Compound & Space group & Functional & Electron band mass [m₀] \\
\hline
Cu1 F1 Se1 Sr1 & #129 & HSEsol & 0.27 \\